First-principles data

Q: What does HISS give for an O vacancy near the interface of orthorhombic Hf0.5Zr0.5O2(100) on amorphous SiO2 (5.7 Å into the a-SiO2 from interface 1) (remark: one site in one model; shallow levels aren't counted; includes a wider rearrangement of the stack)?
A: The stable charge with the Fermi level at the VBM of orthorhombic Hf0.5Zr0.5O2 is 2 e and the stable charge with the Fermi level at the CBM of orthorhombic Hf0.5Zr0.5O2 is 0.00 e.

Task: estimate the rev-vdW-DF2 result for SiH3 adsorbed on Si-terminated Mo3Si(110) precovered with 4.4 Cl per nm² (1.35 nm² cell) (remark: this method missed its lab check on clean surfaces).
Answer: formation energy (against SiH4(g) and H2(g)) -1.34 eV and change in adsorption energy from the clean surface (positive if weaker) -0.16 eV

Q: What does DFT-r2SCAN give for V_Ge near the Al2O3/Ge(001) interface (interface 1, upper Ge (001) face/Al2O3, 7.6 Å on the Ge side, 4 Ge coordination at the site, EF = EV of Ge, vs. Ge) (remark: one site in one model; a nearby site is lower; a lower state of another sort isn't counted; not converged with the cell's size; not checked against measurements)?
A: The formation energy (charge -3) is 2.82 eV.

Q: What does HSE06 ΔSCF on r2SCAN+rVV10 geometries give for an N atom (in C2H9N2Si; bonded to 2 C and Si; accepting an H bond from O) of the adsorbed product of the step O-SiH(NMe2)2* + NH3 → O-SiH(NH2)(NMe2)* + HNMe2 (earlier: SiH(NMe2)3 binds at O-H and loses NMe2 as HNMe2) on (101) face of alpha-cristobalite SiO2 carrying 4.9 hydroxyls per square nanometre as single silanols (0.61 nm⁻² coverage) (remark: its lab check passed, but had no case like this; the product may have lower forms)?
A: The core-level N 1s binding energy (from the vacuum level of the adsorbate-free surface, calibrated to one measured line) is 404.43 eV.

Q: What does G0W0@ωB97X-D3(BJ)//ωB97X-D3(BJ) give for gaseous Ta(NMe2)3 (name: tris(dimethylamido)tantalum) (remark: not checked against measurements)?
A: The binding energy of occupied level 13 (counted from the highest, with levels of like energy grouped) is 16.3 eV, the binding energy of occupied level 14 (counted from the highest, with levels of like energy grouped) is 20.0 eV, the binding energy of occupied level 15 (counted from the highest, with levels of like energy grouped) is 22.9 eV and the binding energy of occupied level 16 (counted from the highest, with levels of like energy grouped) is 27.2 eV.

Q: What does HSE06 on r2SCAN+rVV10 geometries give for a Pca2_1 Hf0.5Zr0.5O2 (011) slab in vacuum (8 cation layers) (spontaneous polarization along c, Hf and Zr on alternating atomic planes, 2 F⁻ per 37 Å² added at the positive surface with an equal number of O exchanged for F at the negative one) (remark: not checked against measurements; it may have no barrier to the lower form; only metastable)?
A: The vacuum level at the polarization's positive face minus that at its negative face is 0.26 eV.

Q: What does PBEsol ΔSCF on r2SCAN+rVV10 geometries give for a C atom (in a molecule with no bond to the surface; bonded to H, 2 C and Hf; one of 10 alike) of intact adsorbed HfCp2Me2 on amorphous Al2O3 with 7.2 OH per nm² (coverage 0.90 per nm²) (remark: its lab check passed, but had no case like this; one small patch, and a learned potential made the glass; the surface is metastable, as it has a lower form)?
A: The core-level C 1s binding energy (from the vacuum level of the adsorbate-free surface, calibrated to one measured line) is 289.31 eV.

Task: estimate the HSE06 ΔSCF on r2SCAN+rVV10 geometries result for a C atom (in C2H5Zn; bonded to 2 H, C and Zn) of the adsorbed product of the step O-H* + ZnEt2 → O-ZnEt* + C2H6 on GaN(0001), with OH on three in four of the top Ga atoms and H2O on the rest (coverage 0.95 per nm²) (remark: its lab check passed, but had no case like this; the slab has an unscreened polarization field; the surface is metastable, as it has a lower form; the slab's own field lowers the top's lines by roughly 0.2 eV against the substrate's; the product may have lower forms).
Answer: core-level C 1s binding energy (from the vacuum level of the adsorbate-free surface, calibrated to one measured line) 287.99 eV

Q: What does DFT-r2SCAN give for Mg at the Σ7 (111) twist grain boundary in fcc Cu (one solute atom per 1.16 nm²) (remark: only its sign was checked against measurements)?
A: The Rice-Wang change in the work of separation per solute atom (negative if embrittling) (solute at its most stable site on either fracture surface) is -0.40 eV and the change in the work of separation per area (solute at its most stable site on either fracture surface) is -0.06 J/m².

Task: estimate the DFT-PBEsol result for substitutional Mo–V_Ni pair diffusion along the Σ3 (112)[1-10] symmetric tilt grain boundary in CsCl-type NiAl (remark: not checked against measurements).
Answer: segregation energy from the same defect in bulk NiAl (negative if bound) -0.37 eV

Q: What does rev-vdW-DF2 give for an ordered monolayer of the thiol C11H25NS (R-SH → RS* + ½ H2, R = 11-aminoundecyl) on pristine (100) face of TiN (3.74 molecules per square nanometre, with 1 in the computational cell) (remark: this kind of calculation missed its lab check)?
A: The monolayer thickness (from the uncoated surface's top atom to the molecules', not counting H) is 11.2 Å.

Q: What does r2SCAN+rVV10 give for polar orthorhombic (Pca21) HfO2 with Ba on 3.12% of the cation sites and W on 3.12% of the cation sites (stress-free, one quasi-random Hf30BaWO64 cell, uniform polarization reversal with the polar and spacer layers swapping roles) (remark: not checked against measurements)?
A: The switching barrier is 64.3 meV per formula unit, the energy of the reversed state relative to the start, with the dopants left in place is 0.9 meV per formula unit and the spontaneous polarization (half the charge switched along c) is 52.9 μC/cm².

Q: What does r2SCAN+rVV10 + harmonic transition-state theory on rescaled r2SCAN geometries and vibrations give for N_{i} diffusion in dimolybdenum carbide (Pbcn) (in its stable configuration N displaces C and occupies its site, along [001], where diffusion is fastest, N2 pressure of 1 bar, dilute limit assumed, compound formation neglected) (remark: not checked against measurements; the lowest interstitial has a host atom off its site, which may take a high barrier to reach; in the undisturbed crystal it would dissolve less, bind to vacancies more strongly and perhaps move faster; one saddle of the network is mostly a move of host atoms, with an assumed prefactor; reaching this path from the most stable site may cost more)?
A: The log10 of the permeability in atoms/(m s) (100 °C) is -9.7, the log10 of the permeability in atoms/(m s) (400 °C) is 2.6 and the log10 of the permeability in atoms/(m s) (800 °C) is 8.4.

Task: estimate the ωB97X-D3(BJ) result for gaseous Hf(NMe2)3(OAc)⁻ (doublet, anion of: (acetato)tris(dimethylamido)hafnium) (remark: the ion is at best metastable).
Answer: largest N-Hf-O angle 151 degrees and O-Hf-O angle 65 degrees

Q: What does r2SCAN+rVV10 give for the etch step (*Si)3Si(CH3) + HCl(g) → (*Si)3SiCl + CH4(g) (HCl replacing CH3) on Si(111), with one CH3 on each top Si atom (1.15 nm² cell) (remark: not checked against measurements)?
A: The adsorption energy before reaction (negative if bound) is -0.15 eV, the reaction energy (from the separated reactants to the separated products) is -1.30 eV, the reaction energy (from the separated reactants to the adsorbed products, before desorption) is -1.40 eV and the desorption energy of the gaseous product is 0.10 eV.

Task: estimate the optB88-vdW//rev-vdW-DF2 result for adsorbed SiH3 on Me-amd-precovered (2.4 nm⁻²) Ru(10-15) (1.69 nm² cell, Me-amd: N,N'-dimethylacetamidinate) (remark: the same calculation in rev-vdW-DF2 missed its lab check on clean surfaces; an adsorbed state may be short-lived).
Answer: formation energy (against SiH4(g) and H2(g)) -2.05 eV